Simulation summary

## rhombohedral BaSrPdAl in R3m, no. 160, (11-20) face, 4.4 Å film
HSE03 results
calculated band gap: 0.00 eV

## orthorhombic BaPb4Se5 in Immm, no. 71, (010) face, 12.4 Å film
r2SCAN meta-GGA results
electron affinity (EA): 2.88 eV

## monoclinic Ni3AgSn2Sb in Cm, no. 8
GGA-PBEsol results
volume per atom: 16.9 Å³/atom

## rhombohedral FePt3Ni3 in R3m, no. 160, (11-20) face, 5.3 Å film
r2SCAN meta-GGA results
workfunction: 4.80 eV